First-principles data

Formula, Theory, Remark, Log10 of the forward rate constant in s⁻¹ (200 °C), Log10 of the forward rate constant in s⁻¹ (300 °C), Log10 of the forward rate constant in s⁻¹ (400 °C), "Log10 of the backward rate constant in s⁻¹ (300 °C, per site at unit coverages)"
dissociation of Co(CH3N(CH3)CH2CHN(CH3)CH3)Cl2* into CoCl2* and CH3N(CH3)CH2CHN(CH3)CH3* on Al/Co-terminated CoAl(110), harmonic transition-state theory on r²SCAN+rVV10//rev-vdW-DF2, "the same calculation in rev-vdW-DF2 missed its lab check on barriers; the energy of spin polarization is rev-vdW-DF2's; the barrier may be far too high, as the path may not begin at the reactant's lowest pose; the slab's lower magnetic state isn't used", 2.2, 3.9, 5.2, 2.5